{"formula": "Pd on S's site in free-standing monolayer 2H-MoS2", "xc": "HSE06", "remark": "a hybrid suits the metal reservoir poorly; not checked against measurements", "formation energy when neutral (from fcc Pd and α-S) [eV]": 2.38}
{"formula": "Mo substitutional at the W site of freestanding single-layer 2H-WSe₂", "xc": "HSE06", "remark": "a lower bound, as the guest's own compounds aren't counted; not checked against measurements", "neutral defect formation energy (W-rich, Mo from bcc Mo) [eV]": -0.38, "neutral defect formation energy (Se-rich, Mo from bcc Mo) [eV]": -2.33}
{"formula": "Pt on Te's site in free-standing monolayer 2H-MoTe2", "xc": "r2SCAN+rVV10", "remark": "not checked against measurements", "formation energy when neutral (from fcc Pt and solid Te) [eV]": 2.42}
{"formula": "substitutional NO on the Se site in a freestanding 2H-MoSe₂ monolayer", "xc": "HSE06", "remark": "the same atoms are lower as another defect; a lower bound, as the guest's own compounds aren't counted; not checked against measurements", "ΔHf of the neutral defect, Mo-rich, N referenced to N₂ gas and O to O₂ gas [eV]": 0.43, "ΔHf of the neutral defect, Se-rich, N referenced to N₂ gas and O to O₂ gas [eV]": 1.58}